Relaxed structures from a DFT study of Hf on Ga's site near the interface of amorphous HfO2 on amorphous InGaZnO4

They can include metastable forms and reference structures, such as a clean host or a free molecule. Learned potentials proposed many of the starting structures, and made any amorphous part.

A periodic cell (Ga19Hf41In20O160Zn20, net moment 1 μB), relaxed in r2SCAN:
260
Lattice="11 0 0 0 11 0 0 0 26.3517" pbc="T T T"
O 7.823 1.043 0.062
O 6.011 8.383 0.108
In 1.698 9.303 0.227
O 5.148 0.072 0.446
O 4.362 5.701 0.425
Ga 0.834 4.331 0.718
O 3.411 8.259 0.658
In 9.48 2.166 0.9
O 10.326 5.573 0.867
Zn 5.213 2.011 0.999
O 0.195 7.943 1.11
O 7.586 9.771 1.53
Zn 6.957 7.511 1.605
O 7.151 5.429 1.705
In 4.814 9.56 1.818
O 0.724 10.283 1.834
In 1.854 1.034 1.905
In 9.668 9.57 1.853
O 0.728 2.841 1.985
O 1.819 5.363 1.971
Zn 7.247 0.589 2.084
O 3.631 2.145 2.183
Ga 8.967 5.504 2.241
In 3.629 6.585 2.205
O 8.776 7.458 2.28
O 6.599 2.412 2.363
Ga 0.644 6.769 2.472
O 9.248 0.822 2.62
O 9.193 3.649 2.662
O 5.337 7.746 2.789
O 3.18 10.44 2.83
Zn 2.923 3.764 2.891
Zn 6.187 4.202 2.93
O 1.98 7.821 3.12
O 5.819 10.852 3.396
O 4.487 4.864 3.454
O 10.443 5.925 3.623
Ga 1.594 9.604 3.574
Zn 4.215 0.941 3.708
In 0.085 3.843 3.799
Zn 8.111 2.45 3.877
O 10.327 9.289 3.913
O 1.21 0.604 4.082
O 7.668 5.988 4.516
In 9.115 7.605 4.505
In 10.173 0.375 4.587
O 1.98 4.002 4.58
In 5.779 7.202 4.764
Ga 6.816 10.387 4.844
O 3.662 6.8 4.943
O 6.735 3.302 5.036
O 7.293 8.663 4.961
O 8.143 0.704 5.201
O 10.199 2.609 5.194
O 3.731 1.747 5.38
O 2.029 9.397 5.441
In 3.668 4.784 5.538
Ga 7.268 4.832 5.899
In 2.008 0.628 6.069
Zn 5.406 2.166 6.106
Ga 2.997 7.985 6.131
O 5.962 0.093 6.332
O 5.666 5.658 6.339
O 9.951 7.494 6.436
O 10.947 10.753 6.485
O 4.764 8.47 6.683
Zn 0.386 8.8 6.729
Ga 10.653 3.014 6.941
Ga 7.731 0.967 7.082
O 0.116 4.737 7.346
O 8.339 4.924 7.406
O 1.844 7.393 7.421
Ga 9.818 6.066 7.538
Ga 4.879 10.127 7.474
O 1.018 1.899 7.625
O 3.334 4.397 7.551
O 6.482 2.246 7.712
Zn 5.653 7.036 7.744
O 3.135 10.728 7.654
O 9.192 2.164 7.761
Zn 1.789 5.535 8.037
O 8.434 10.551 8.025
In 10.355 0.368 8.442
O 7.189 7.436 8.815
O 0.571 9.511 8.802
In 7.821 3.465 8.944
Zn 2.13 2.189 9.135
O 5.683 10.411 9.078
Ga 4.269 4.476 9.235
O 4.563 6.383 9.194
Ga 2.352 9.965 9.165
O 10.325 6.6 9.279
Zn 5.529 1.348 9.475
In 7.56 9.332 9.504
O 4.001 2.623 9.576
O 3.643 8.834 9.806
O 6.145 4.495 9.995
O 2.453 5.296 10.037
Ga 10.948 8.236 10.005
O 2.238 0.392 10.279
O 7.114 2.045 10.347
O 10.055 0.939 10.406
Ga 3.218 7.055 10.367
O 9.153 3.939 10.53
In 6.376 6.567 10.584
O 9.39 8.895 10.706
Ga 9.714 5.663 10.768
O 1.455 2.667 10.952
O 1.497 7.806 10.951
Ga 4.704 9.804 11.057
In 8.206 0.561 11.324
O 6.244 8.735 11.312
O 5.08 0.562 11.415
Zn 0.653 0.705 11.454
In 3.455 1.802 11.628
Ga 1.776 4.349 11.597
O 8.267 6.397 11.63
Zn 6.686 3.332 11.76
O 0.11 5.221 11.897
O 4.545 6.717 11.85
O 3.594 3.927 12.11
In 9.841 3.202 12.424
O 3.572 9.304 12.57
O 0.5 10.078 12.578
In 8.857 8.398 12.7
O 7.984 2.137 12.88
Hf 1.632 8.499 12.924
Ga 4.33 5.307 13.006
O 8.415 10.493 13.119
O 10.931 1.638 13.195
O 6.162 4.57 13.15
Zn 5.591 8.161 13.204
O 10.752 7.551 13.363
O 2.915 1.043 13.499
O 1.37 3.951 13.559
Zn 7.827 5.782 13.637
O 2.291 6.632 13.608
O 7.338 7.624 13.827
O 9.485 4.622 13.948
Zn 10.375 10.826 13.885
Hf 0.435 5.728 14.112
Zn 3.528 10.309 14.292
Hf 1.554 2.148 14.444
Hf 7.684 0.941 14.666
O 4.37 5.532 14.855
O 4.719 8.392 14.923
O 1.99 8.892 14.983
O 5.839 2.205 15.089
Hf 5.812 4.208 15.321
O 9.314 0.008 15.467
O 6.557 10.633 15.582
O 0.924 0.403 15.659
O 7.424 5.255 15.659
Hf 3.2 7.147 15.65
O 8.618 2.416 15.77
O 2.986 2.742 15.836
O 10.299 6.054 15.818
O 0.244 2.937 15.86
O 1.741 5.607 15.964
Hf 9.27 4.324 16.12
O 3.988 10.71 16.135
Hf 4.564 1.508 16.555
Hf 5.662 9.185 16.611
Hf 10.251 1.313 16.702
Hf 1.049 9.682 16.802
O 7.241 7.991 17.063
O 10.543 8.24 17.156
O 5.465 4.169 17.26
O 4.521 7.467 17.35
O 2.077 7.857 17.282
Hf 1.805 3.499 17.404
Hf 0.495 6.432 17.463
O 10.84 4.354 17.654
O 8.33 4.69 17.92
O 10.452 10.63 17.897
Hf 6.827 6.056 18.016
O 5.822 1.438 18.068
Hf 8.857 8.757 18.197
O 2.262 10.306 18.223
O 3.449 2.405 18.287
O 1.002 1.954 18.387
O 9.298 2.005 18.365
O 2.065 5.215 18.607
O 5.128 9.77 18.588
O 7.887 10.45 18.609
Hf 3.399 8.54 18.96
Hf 5.219 3.272 19.17
O 8.056 7.146 19.217
Hf 9.787 3.806 19.325
O 10.522 6.133 19.342
O 5.734 5.386 19.535
Hf 2.489 0.887 19.618
Hf 9.541 0.441 19.681
Hf 6.207 0.181 19.766
O 1.546 7.841 19.77
O 9.857 8.954 19.999
O 6.811 2.58 20.185
O 4.502 1.281 20.351
Hf 1.318 5.81 20.398
O 8.555 4.789 20.512
O 0.439 0.225 20.567
O 4.181 7.613 20.57
O 2.906 9.987 20.57
O 0.39 4.029 20.697
O 9.612 2.237 20.824
O 4.149 3.867 20.781
Hf 9.195 6.68 20.932
O 7.994 0.197 20.977
Hf 0.677 9.177 21.079
O 2.215 2.03 21.319
Hf 4.609 5.768 21.544
O 5.912 9.887 21.463
Hf 7.521 3.553 21.778
O 0.074 7.018 21.797
Hf 0.332 2.244 21.882
O 7.864 7.827 21.881
O 2.499 5.968 21.995
O 6.446 5.23 22.21
Hf 4.088 9.236 22.222
Hf 4.076 2.351 22.297
Hf 7.826 9.78 22.425
O 2.003 8.714 22.594
O 10.02 9.574 22.564
O 3.963 0.228 22.816
O 6.101 2.445 22.881
O 8.866 5.566 22.853
O 5.008 7.384 23.047
O 4.084 4.3 23.193
O 8.649 2.875 23.334
O 0.565 0.806 23.441
O 0.35 3.397 23.523
Hf 7.183 6.705 23.546
Hf 1.468 6.982 23.468
O 8.457 0.078 24.038
O 7.172 8.738 24.126
O 3.208 2.122 24.269
Hf 9.624 4.415 24.395
Hf 10.345 10.416 24.391
O 6.068 0.3 24.544
O 3.903 9.263 24.488
Hf 7.224 2.01 24.615
O 0.033 6.02 24.598
O 2.895 6.345 24.713
Hf 4.071 0.24 24.847
O 5.831 5.821 24.852
O 0.558 8.621 24.882
Hf 1.153 2.055 24.997
Hf 3.947 4.347 25.156
O 8.434 6.333 25.244
Hf 4.534 7.422 25.302
O 5.513 3.047 25.716
O 8.177 3.61 25.677
Hf 7.211 10.018 25.791
O 10.743 0.796 25.915
O 10.698 3.322 25.928
Hf 10.098 7.263 25.881
O 9.251 9.237 25.91
O 2.21 3.684 25.994
O 2.336 0.383 26.096
Zn 6.779 4.857 26.261

A periodic cell (Ga19Hf41In20O160Zn20, charge +1), relaxed in r2SCAN:
260
Lattice="11 0 0 0 11 0 0 0 26.3517" pbc="T T T"
O 7.871 1.051 0.066
O 6.045 8.404 0.108
In 1.72 9.318 0.234
O 4.384 5.706 0.434
O 5.181 0.087 0.468
Ga 0.865 4.339 0.716
O 3.433 8.269 0.664
In 9.533 2.162 0.892
O 10.376 5.598 0.883
Zn 5.225 2.025 0.99
O 0.207 7.962 1.123
O 7.626 9.777 1.536
Zn 6.97 7.5 1.587
O 7.179 5.432 1.672
In 4.835 9.565 1.82
In 1.879 1.04 1.904
In 9.691 9.553 1.856
O 0.737 10.294 1.851
O 0.742 2.838 1.982
O 1.839 5.36 1.991
Zn 7.256 0.596 2.066
O 3.651 2.154 2.196
Ga 8.991 5.508 2.223
In 3.63 6.6 2.19
O 8.776 7.451 2.304
O 6.599 2.419 2.369
Ga 0.647 6.768 2.475
O 9.213 3.664 2.64
O 9.238 0.872 2.656
Zn 6.173 4.219 2.847
O 5.348 7.74 2.783
O 3.197 10.443 2.84
Zn 2.94 3.778 2.889
O 1.987 7.821 3.131
O 5.841 10.851 3.4
O 4.51 4.877 3.465
O 10.454 5.928 3.64
Ga 1.61 9.608 3.573
Zn 4.235 0.945 3.707
Zn 8.123 2.451 3.835
In 0.091 3.841 3.787
O 10.316 9.283 3.925
O 1.214 0.603 4.093
O 7.656 5.957 4.527
In 9.101 7.592 4.504
In 10.171 0.374 4.578
O 1.985 3.979 4.586
In 5.772 7.142 4.738
Ga 6.819 10.352 4.846
O 3.657 6.781 4.969
O 7.264 8.62 4.998
O 6.784 3.222 5.074
O 8.155 0.637 5.243
O 10.191 2.621 5.189
O 3.732 1.733 5.392
In 3.656 4.758 5.546
O 2.025 9.395 5.45
Ga 7.261 4.782 5.89
In 2.003 0.626 6.069
Zn 5.419 2.142 6.084
Ga 2.979 7.974 6.135
O 5.952 0.063 6.338
O 5.637 5.577 6.327
O 9.914 7.497 6.456
O 10.93 10.744 6.48
O 4.731 8.448 6.726
Zn 0.37 8.793 6.703
Ga 10.627 3.026 6.931
Ga 7.707 0.951 7.08
O 0.068 4.74 7.407
O 8.315 4.89 7.411
O 1.817 7.399 7.432
Ga 4.842 10.122 7.467
O 0.99 1.903 7.616
O 3.284 4.398 7.573
Ga 9.76 6.068 7.55
O 6.444 2.213 7.736
Zn 5.584 6.958 7.708
O 3.11 10.73 7.684
O 9.171 2.155 7.752
Zn 1.752 5.545 8.037
O 8.398 10.588 8.121
In 10.356 0.377 8.414
O 7.17 7.296 8.741
O 0.534 9.525 8.794
In 7.798 3.428 8.929
Zn 2.08 2.2 9.137
O 5.673 10.386 9.072
Ga 4.221 4.458 9.239
O 4.53 6.362 9.213
Ga 2.316 9.959 9.189
O 10.216 6.637 9.303
In 7.488 9.211 9.345
Zn 5.502 1.335 9.469
O 3.964 2.608 9.583
O 3.607 8.83 9.854
O 6.105 4.444 10.011
Ga 10.833 8.29 9.977
O 2.405 5.312 10.077
O 2.187 0.393 10.293
O 7.138 1.941 10.32
O 10.064 0.946 10.371
Ga 3.166 7.054 10.373
O 8.995 3.952 10.619
In 6.336 6.545 10.566
O 9.251 9.011 10.628
Ga 9.632 5.668 10.776
O 1.393 2.691 10.941
O 1.404 7.855 10.903
Ga 4.743 9.787 11.045
O 6.323 8.747 11.174
O 5.047 0.555 11.409
In 8.318 0.655 11.376
Zn 0.63 0.765 11.495
In 3.415 1.795 11.606
Ga 1.706 4.359 11.63
O 8.208 6.447 11.632
Zn 6.745 3.344 11.712
O 4.521 6.709 11.847
O 0.027 5.225 11.892
O 3.502 3.89 12.15
In 9.814 3.276 12.514
O 0.316 10.095 12.538
In 8.631 8.429 12.605
O 3.69 9.242 12.638
O 7.924 2.171 12.906
Ga 4.425 5.216 12.918
Hf 1.419 8.511 12.869
O 8.2 10.502 13.05
O 6.18 4.552 13.132
O 10.8 1.627 13.2
O 10.598 7.584 13.305
Zn 5.365 8.156 13.266
O 2.732 1.021 13.404
O 2.134 6.653 13.521
O 1.202 3.942 13.586
Zn 7.723 5.832 13.715
O 7.136 7.662 13.78
Zn 10.246 10.819 13.933
O 9.401 4.692 13.986
Hf 0.293 5.758 14.134
Zn 3.439 10.348 14.244
Hf 1.469 2.142 14.481
Hf 7.454 1.019 14.663
O 4.311 5.547 14.751
O 1.898 8.864 14.857
O 5.695 2.289 15.066
O 4.694 8.338 15.149
Hf 5.717 4.259 15.409
Hf 3.057 7.13 15.386
O 9.002 10.944 15.429
O 0.705 0.344 15.523
O 8.466 2.426 15.724
O 7.366 5.268 15.67
O 6.113 10.865 15.691
O 2.909 2.668 15.849
O 0.132 2.841 15.923
O 1.675 5.651 15.876
O 10.24 6.078 15.886
O 3.433 10.756 16.111
Hf 9.217 4.334 16.197
Hf 4.545 1.335 16.539
Hf 10.047 1.218 16.604
Hf 5.817 9.07 16.711
Hf 1.279 9.765 16.761
O 7.505 8.12 16.909
O 2.388 7.871 17.195
O 10.794 8.295 17.151
O 5.403 4.263 17.327
Hf 1.781 3.407 17.477
Hf 0.599 6.448 17.475
O 10.88 4.38 17.646
O 5.033 7.388 17.743
O 10.5 10.646 17.838
O 8.31 4.673 17.944
O 5.858 1.474 18.044
Hf 6.739 6.137 18.131
Hf 9.025 8.796 18.146
O 9.332 2.025 18.311
O 3.478 2.319 18.269
O 2.265 10.297 18.358
O 5.148 9.884 18.519
O 1.031 2.009 18.623
O 2.11 5.181 18.574
O 7.979 10.458 18.575
Hf 3.54 8.525 19.013
Hf 5.228 3.235 19.168
O 8.095 7.221 19.184
Hf 9.828 3.824 19.313
O 10.577 6.15 19.322
Hf 9.653 0.464 19.658
Hf 2.556 0.877 19.686
O 5.821 5.328 19.668
O 1.649 7.803 19.702
Hf 6.309 0.25 19.759
O 9.966 8.946 19.981
O 6.85 2.525 20.17
O 4.559 1.286 20.368
Hf 1.381 5.798 20.395
O 8.61 4.811 20.523
O 0.504 0.2 20.609
O 4.272 7.601 20.625
O 3.004 9.948 20.61
O 0.423 4.057 20.721
O 9.676 2.246 20.776
O 4.17 3.844 20.792
O 8.101 0.194 20.945
Hf 9.249 6.716 20.909
Hf 0.775 9.15 21.051
O 2.267 2.021 21.384
O 5.981 9.929 21.442
Hf 4.673 5.734 21.586
Hf 7.555 3.548 21.747
O 0.151 7.036 21.761
Hf 0.376 2.26 21.882
O 7.896 7.838 21.86
O 2.554 5.956 21.994
Hf 4.128 2.347 22.326
O 6.51 5.21 22.269
Hf 4.174 9.24 22.252
Hf 7.893 9.787 22.403
O 2.074 8.705 22.599
O 10.069 9.563 22.568
O 4.027 0.234 22.838
O 6.165 2.433 22.877
O 8.95 5.634 22.854
O 5.079 7.391 23.077
O 4.146 4.296 23.21
O 8.719 2.893 23.273
O 0.6 0.824 23.449
O 0.412 3.413 23.524
Hf 1.526 6.98 23.462
Hf 7.246 6.723 23.554
O 8.509 0.117 24.021
O 7.247 8.761 24.119
O 3.259 2.126 24.297
Hf 9.684 4.427 24.355
Hf 10.393 10.424 24.377
O 3.957 9.27 24.503
O 6.115 0.308 24.566
Hf 7.307 1.994 24.583
O 0.091 6.027 24.601
O 2.945 6.344 24.709
Hf 4.118 0.244 24.868
O 5.886 5.843 24.874
O 0.606 8.631 24.883
Hf 1.197 2.066 25.003
Hf 3.992 4.349 25.176
O 8.484 6.343 25.256
Hf 4.578 7.422 25.306
O 8.233 3.604 25.622
O 5.563 3.066 25.728
Hf 7.262 10.023 25.791
O 10.79 0.806 25.923
O 10.737 3.341 25.921
Hf 10.147 7.274 25.867
O 9.295 9.251 25.907
O 2.255 3.688 26.015
O 2.375 0.385 26.113
Zn 6.842 4.83 26.227

A periodic cell (Ga19Hf41In20O160Zn20, charge +1), relaxed in HSE06:
260
Lattice="11 0 0 0 11 0 0 0 26.3517" pbc="T T T"
O 7.901 1.078 0.066
O 6.052 8.424 0.109
In 1.715 9.327 0.242
O 4.366 5.73 0.425
O 5.191 0.095 0.482
Ga 0.855 4.328 0.715
O 3.429 8.289 0.656
In 9.578 2.118 0.915
O 10.387 5.604 0.868
Zn 5.22 2.032 1.003
O 0.193 7.967 1.124
O 7.67 9.788 1.514
Zn 6.962 7.475 1.571
O 7.184 5.415 1.658
In 4.839 9.563 1.809
In 1.885 1.029 1.913
In 9.7 9.514 1.866
O 0.736 10.289 1.86
O 0.745 2.824 1.982
O 1.837 5.356 1.981
Zn 7.262 0.594 2.062
O 3.637 2.147 2.208
Ga 8.997 5.498 2.2
In 3.62 6.609 2.172
O 8.764 7.431 2.308
O 6.581 2.409 2.399
Ga 0.643 6.758 2.463
O 9.228 3.664 2.625
O 9.233 0.892 2.685
O 5.338 7.735 2.765
O 3.205 10.435 2.828
Zn 2.946 3.784 2.889
Zn 6.181 4.221 2.859
O 1.984 7.814 3.108
O 5.855 10.824 3.398
O 4.509 4.891 3.465
O 10.456 5.915 3.624
Ga 1.636 9.603 3.565
Zn 4.249 0.929 3.702
Zn 8.137 2.449 3.831
In 0.093 3.837 3.784
O 10.271 9.27 3.925
O 1.21 0.576 4.097
O 7.643 5.941 4.526
In 9.08 7.571 4.501
In 10.172 0.349 4.581
O 1.985 3.992 4.579
In 5.769 7.124 4.711
Ga 6.823 10.332 4.851
O 3.665 6.804 4.964
O 7.245 8.595 4.99
O 6.799 3.21 5.088
O 10.207 2.614 5.182
O 8.165 0.601 5.261
O 3.74 1.681 5.4
O 2.021 9.384 5.435
In 3.634 4.799 5.535
Ga 7.249 4.778 5.897
In 2.002 0.604 6.065
Zn 5.429 2.122 6.082
Ga 2.983 7.985 6.139
O 5.959 0.044 6.341
O 5.63 5.585 6.309
O 9.903 7.461 6.441
O 10.93 10.723 6.48
O 4.718 8.45 6.743
Zn 0.359 8.766 6.69
Ga 10.63 3.003 6.928
Ga 7.709 0.93 7.085
O 0.058 4.717 7.411
O 8.3 4.876 7.419
O 1.805 7.383 7.401
Ga 9.753 6.044 7.549
Ga 4.839 10.121 7.47
O 0.992 1.882 7.601
O 3.294 4.421 7.555
O 6.455 2.192 7.741
Zn 5.572 6.956 7.705
O 3.099 10.704 7.677
O 9.175 2.139 7.753
Zn 1.743 5.537 8.035
O 8.394 10.575 8.135
In 10.35 0.35 8.402
O 7.149 7.305 8.746
O 0.53 9.506 8.796
In 7.798 3.406 8.93
Zn 2.079 2.179 9.129
O 5.67 10.378 9.07
Ga 4.218 4.46 9.228
O 4.526 6.357 9.219
Ga 2.308 9.952 9.189
O 10.2 6.614 9.303
In 7.478 9.206 9.35
Zn 5.503 1.33 9.481
O 3.96 2.618 9.573
O 3.588 8.828 9.874
O 6.11 4.446 9.999
Ga 10.827 8.268 9.969
O 2.401 5.315 10.077
O 2.181 0.394 10.276
O 7.142 1.935 10.33
O 10.065 0.914 10.352
Ga 3.169 7.047 10.386
O 8.973 3.937 10.643
In 6.329 6.544 10.556
O 9.245 8.98 10.618
Ga 9.614 5.653 10.779
O 1.401 2.689 10.934
O 1.393 7.844 10.905
Ga 4.739 9.784 11.048
O 6.317 8.747 11.164
O 5.013 0.557 11.392
In 8.342 0.686 11.386
Zn 0.627 0.768 11.485
In 3.402 1.806 11.593
Ga 1.699 4.355 11.623
O 8.192 6.439 11.624
Zn 6.766 3.367 11.705
O 4.524 6.697 11.846
O 0.014 5.21 11.888
O 3.487 3.89 12.155
In 9.81 3.291 12.542
O 0.326 10.101 12.536
In 8.621 8.432 12.583
O 3.712 9.24 12.65
O 7.929 2.176 12.916
Ga 4.423 5.207 12.917
Hf 1.397 8.502 12.865
O 8.215 10.506 13.028
O 6.172 4.548 13.144
O 10.797 1.641 13.193
O 10.588 7.585 13.299
Zn 5.369 8.162 13.279
O 2.725 1.041 13.388
O 2.124 6.657 13.518
O 1.189 3.946 13.589
Zn 7.711 5.841 13.723
O 7.148 7.677 13.767
Zn 10.245 10.828 13.925
O 9.401 4.703 13.993
Hf 0.291 5.76 14.135
Zn 3.419 10.368 14.229
Hf 1.466 2.145 14.482
Hf 7.45 1.03 14.671
O 4.303 5.548 14.746
O 1.894 8.865 14.848
O 5.694 2.297 15.096
O 4.706 8.32 15.172
Hf 5.709 4.268 15.421
Hf 3.051 7.141 15.374
O 8.991 10.957 15.421
O 0.698 0.345 15.511
O 8.473 2.433 15.722
O 7.364 5.262 15.668
O 6.106 10.869 15.693
O 2.905 2.662 15.855
O 0.142 2.837 15.934
O 1.674 5.669 15.868
O 10.244 6.076 15.889
O 3.416 10.765 16.099
Hf 9.211 4.342 16.2
Hf 10.046 1.217 16.596
Hf 4.543 1.327 16.553
Hf 5.829 9.068 16.72
Hf 1.294 9.772 16.759
O 7.513 8.112 16.924
O 2.4 7.88 17.19
O 10.807 8.296 17.152
O 5.414 4.29 17.342
Hf 1.781 3.403 17.483
Hf 0.603 6.447 17.47
O 10.881 4.381 17.649
O 5.058 7.406 17.777
O 10.514 10.649 17.818
O 8.315 4.676 17.947
O 5.865 1.487 18.053
Hf 9.037 8.795 18.147
Hf 6.747 6.143 18.155
O 9.343 2.01 18.308
O 3.488 2.323 18.267
O 2.275 10.301 18.361
O 5.147 9.904 18.507
O 1.046 2.021 18.643
O 2.103 5.186 18.568
O 7.987 10.453 18.569
Hf 3.55 8.535 19.02
Hf 5.236 3.238 19.175
O 8.118 7.228 19.201
Hf 9.838 3.797 19.309
O 10.585 6.167 19.324
Hf 9.677 0.436 19.657
Hf 2.567 0.88 19.694
O 5.829 5.332 19.685
O 1.664 7.808 19.704
Hf 6.323 0.26 19.756
O 9.985 9.026 19.966
O 6.851 2.533 20.186
O 4.568 1.294 20.37
Hf 1.377 5.804 20.389
O 8.623 4.791 20.515
O 0.539 0.205 20.614
O 4.275 7.61 20.635
O 3.018 9.951 20.611
O 0.417 4.065 20.725
O 9.716 2.219 20.755
O 4.188 3.848 20.801
O 8.111 0.192 20.934
Hf 9.252 6.685 20.915
Hf 0.792 9.156 21.047
O 2.283 2.03 21.391
O 5.998 9.932 21.437
Hf 4.67 5.742 21.596
Hf 7.545 3.572 21.758
O 0.153 7.047 21.75
Hf 0.39 2.258 21.88
O 7.929 7.837 21.871
O 2.55 5.957 21.987
Hf 4.138 2.351 22.331
O 6.507 5.231 22.277
Hf 4.19 9.247 22.252
Hf 7.908 9.788 22.394
O 2.084 8.709 22.596
O 10.082 9.572 22.569
O 4.051 0.244 22.846
O 8.938 5.612 22.842
O 6.175 2.453 22.896
O 5.084 7.402 23.078
O 8.742 2.881 23.24
O 4.144 4.299 23.214
O 0.604 0.83 23.453
O 0.418 3.405 23.531
Hf 1.534 6.986 23.452
Hf 7.247 6.736 23.559
O 8.515 0.119 24.02
O 7.245 8.779 24.109
O 3.26 2.123 24.304
Hf 9.692 4.422 24.337
Hf 10.404 10.423 24.376
O 3.974 9.282 24.495
O 6.126 0.329 24.589
Hf 7.34 1.993 24.568
O 0.095 6.031 24.577
O 2.951 6.36 24.698
Hf 4.13 0.25 24.875
O 5.887 5.87 24.882
O 0.624 8.637 24.89
Hf 1.202 2.066 25.002
Hf 3.978 4.367 25.176
O 8.501 6.374 25.234
Hf 4.579 7.439 25.306
O 8.209 3.635 25.549
O 5.537 3.101 25.761
Hf 10.161 7.278 25.848
Hf 7.284 10.032 25.785
O 10.811 0.794 25.926
O 10.717 3.325 25.93
O 9.309 9.248 25.882
O 2.238 3.699 26.003
O 2.385 0.378 26.124
Zn 6.813 4.804 26.22
